Simulation summary

According to MS0, orthorhombic C1 Hf2 N1 (No. 59) (remark: doubtful: it includes the strain energy of another functional's geometry) has an E_form of -1.44 eV/atom.